With PBEsol, we obtain for PtInGa (space group F-43m) a density of states within about 0.4 eV of the Fermi level of 0.432 states/eV per atom. Calculations on Mo3Sb7 (space group Im-3m) with PBEsol yield a density of states within about 0.4 eV of the Fermi level of 0.839 states/eV per atom. With PBEsol, we obtain for a neutral native titanium interstitial in 1T-titanium(IV) sulfide (27-atom host supercell) a density of states within about 0.4 eV of the Fermi level of 0.430 states/eV per atom. With rSCAN, we obtain for Ta substituting for Nb in Nb2CP (space group P63/mmc) (1 in 16) a density of states within about 0.4 eV of the Fermi level of 0.327 states/eV per atom. Calculations on substitutional tin on the aluminum site (10-fold site) in Al<sub>4</sub>CuPt (space group R-3m, No. 166) (1 of 16 replaced) with PBEsol yield a density of states within about 0.4 eV of the Fermi level of 0.334 states/eV per atom. Calculations on Ga<sub>6</sub>N<sub>3</sub>P<sub>2</sub>As (space group P1, No. 1) with PBEsol yield a density of states within about 0.4 eV of the Fermi level of 0.052 states/eV per atom. With PBEsol, we obtain for PtSTe (space group P3m1, No. 156) a density of states within about 0.4 eV of the Fermi level of 0.280 states/eV per atom. Calculations on substitutional molybdenum on the vanadium site in VTiSi<sub>4</sub> (space group P2<sub>1</sub>/m, No. 11) (1 of 4 replaced) with PBEsol yield a density of states within about 0.4 eV of the Fermi level of 0.498 states/eV per atom. Calculations on InTaS<sub>2</sub> (space group P3m1, No. 156) with PBE yield a density of states within about 0.4 eV of the Fermi level of 0.348 states/eV per atom. With PBE, we obtain for substitutional bromine on the tellurium site (next to 2 Na and 4 Sc) in Sc<sub>2</sub>LiNaTe<sub>4</sub> (space group P4/mmm, No. 123) (25% Br substitution) (remark: doubtful) a density of states within about 0.4 eV of the Fermi level of 0.353 states/eV per atom. Calculations on neutral antisite iron on the cobalt sublattice in CoFe<sub>4</sub> (space group I4/m, No. 87) (25-atom host supercell) with PBE yield a density of states within about 0.4 eV of the Fermi level of 0.751 states/eV per atom, a spin polarisation near the Fermi level of 6.93 %, a net spin moment of the cell of 58.09 μB and a largest spin moment on one atom of 2.532 μB. With PBE, we obtain for substitutional carbon on the boron site (site 3 of 3) in V<sub>2</sub>B<sub>3</sub> (space group Cmcm, No. 63) (8.33% C substitution) a density of states within about 0.4 eV of the Fermi level of 0.439 states/eV per atom. With PBE, we obtain for Ga<sub>3</sub>PAsSb (space group P3m1, No. 156) a density of states within about 0.4 eV of the Fermi level of 0.037 states/eV per atom. With LDA, we obtain for a neutral missing nitrogen atom in zirconium mononitride (ZrN) (space group P6<sub>3</sub>/mmc, No. 194) (36-atom host supercell) a density of states within about 0.4 eV of the Fermi level of 0.299 states/eV per atom. With PBE, we obtain for neutral antisite tantalum on the hafnium sublattice in TaHfSi<sub>2</sub> (space group R-3m, No. 166) (28-atom host supercell) a density of states within about 0.4 eV of the Fermi level of 0.493 states/eV per atom. With PBE, we obtain for substitutional germanium on the tin site (next to 3 Au and 3 Cu) in Sn<sub>4</sub>Cu<sub>3</sub>Au (space group P-3m1, No. 164) (25% Ge substitution) a density of states within about 0.4 eV of the Fermi level of 0.332 states/eV per atom. With PW91, we obtain for Mn substituting for Ru (site 6 of 7) in Ru7Ir3 (space group P3m1) (4.76% Mn) a density of states within about 0.4 eV of the Fermi level of 0.861 states/eV per atom. With PBEsol, we obtain for Re substituting for Nb in SbNbTe4 (space group P2/m) (1 in 4) a density of states within about 0.4 eV of the Fermi level of 0.512 states/eV per atom. Calculations on a neutral missing hafnium atom (site 1 of 2) in TiHf<sub>3</sub>C<sub>4</sub> (space group C2/m, No. 12) (32-atom host supercell) with r2SCAN yield a density of states within about 0.4 eV of the Fermi level of 0.258 states/eV per atom. With PBE, we obtain for WNbSe<sub>2</sub>Te<sub>2</sub> (space group P3m1, No. 156) a density of states within about 0.4 eV of the Fermi level of 0.456 states/eV per atom. With revPBE, we obtain for CoMnLi<sub>2</sub>P<sub>2</sub> (space group P-4m2, No. 115) (remark: doubtful) a density of states within about 0.4 eV of the Fermi level of 0.519 states/eV per atom. Calculations on TiNbO<sub>4</sub> (space group Cmmm, No. 65) with PBE (remark: doubtful: the average over energy may be far from the value at the Fermi level itself, and can even change the other way) yield a density of states within about 0.4 eV of the Fermi level of 0.467 states/eV per atom. Calculations on Sn<sub>2</sub>GeSi<sub>11</sub>C<sub>2</sub> (space group Cm, No. 8) with optB88-vdW yield a density of states within about 0.4 eV of the Fermi level of 0.192 states/eV per atom. With RPBE, we obtain for Ga<sub>3</sub>Ir (space group P4<sub>2</sub>/mnm, No. 136) a density of states within about 0.4 eV of the Fermi level of 0.181 states/eV per atom. With r2SCAN, we obtain for substitutional tin on the aluminum site (site 1 of 2) in Hf<sub>3</sub>Al<sub>4</sub>C<sub>6</sub> (space group R-3m, No. 166) (25% Sn substitution) a density of states within about 0.4 eV of the Fermi level of 0.075 states/eV per atom. With r2SCAN, we obtain for substitutional chromium on the tungsten site in omega-tungsten diboride (1 of 16 replaced) a density of states within about 0.4 eV of the Fermi level of 0.271 states/eV per atom. Calculations on a neutral missing selenium atom (site 1 of 4) in W<sub>3</sub>NbSe<sub>8</sub> (space group Pmm2, No. 25) (24-atom host supercell) with rev-vdW-DF2 yield a density of states within about 0.4 eV of the Fermi level of 0.397 states/eV per atom. With PBEsol, we obtain for substitutional silver on the nickel site (site 2 of 3) in Ni<sub>3</sub>Pt<sub>4</sub> (space group Cm, No. 8) (16.7% Ag substitution) a density of states within about 0.4 eV of the Fermi level of 1.383 states/eV per atom, a spin polarisation near the Fermi level of -37.12 %, a net spin moment of the cell of 5.05 μB and a largest spin moment on one atom of 0.747 μB. With PBEsol, we obtain for B2 YZn (space group Pm-3m) a density of states within about 0.4 eV of the Fermi level of 0.915 states/eV per atom. With PBEsol, we obtain for KAu4In6 (space group P-6m2) a density of states within about 0.4 eV of the Fermi level of 0.324 states/eV per atom. Calculations on B<sub>2</sub>NAs (space group C2/m, No. 12) (ε<sub>biaxial</sub> = +3%, strain plane (010) in the ordered-cell basis) with LAK yield a density of states within about 0.4 eV of the Fermi level of 0.108 states/eV per atom. Calculations on a freestanding sheet of Ge2TeSSe2 with PBE yield a density of states within about 0.4 eV of the Fermi level of 0.337 states/eV per atom.